DFT results

- 6H-SiC (space group No. 186), relaxed from P63mc polymorph 2: MACE-MPA-0 (machine-learned potential) relative total energy (P3m1 phase taken as zero) 0.20 meV per atom